crystal & space group & case & method & remark & density of states within about 0.4 eV of the Fermi level [states/eV per atom] \\
\hline
ordered Hf$_{0.5}$Zr$_{0.5}$C & R$\bar{3}$m & neutral antisite Zr on the Hf sublattice (Zr$_\text{Hf}$), 28-atom cell & PBE & doubtful & 0.143 \\
1T-titanium disulfide & - & - & optB86b-vdW & doubtful & 0.208 \\
Li$_{4}$CaMgSi$_{2}$ & R3m & neutral missing Mg atom (V$_\text{Mg}$), 32-atom cell & PBEsol & - & 0.268 \\
C49-titanium disilicide & - & W at the Ti position (W$_\text{Ti}$), 10% W & PBE & - & 0.329 \\